Hf2Sn2S3Se5 [Cm], sheet, 1 layer / r2SCAN+rVV10 / hole eff. mass (directional harmonic avg.): 0.341 m₀
Hf2PbSiO8 [I-4m2] / mBJ / hole eff. mass (directional harmonic avg.): 1.605 m₀
BaSrZrTiO6 [Pmmm] / PBE+rVV10L / hole eff. mass (directional harmonic avg.): 1.238 m₀
rhombohedral CdSnO3 / DFT-LDA (remark: doubtful) / hole eff. mass (directional harmonic avg.): 2.547 m₀
PdPtSe2S2 [P-1] / r²SCAN / hole eff. mass (directional harmonic avg.): 0.707 m₀
Mg2HfZrTi2O10 [Cm] / LDA+U / hole eff. mass (directional harmonic avg.): 2.901 m₀
Sr2NF [R-3m] / AM05 (remark: doubtful) / hole eff. mass (directional harmonic avg.): 2.734 m₀
K3AuSi4 [Pmmn] / optB88-vdW / hole eff. mass (directional harmonic avg.): 0.698 m₀